We ran GGA-PBEsol on Sc2InAlN4 in P2/m and found that its static ε_r is 50.7.
When orthorhombic TaGaB4 in Pmmm is calculated with MACE-MPA-0 (machine-learned potential) (remark: doubtful: it relaxed to a cell whose proportions differ from the given one's by over 8%), the enthalpy of formation is -0.03 eV/atom.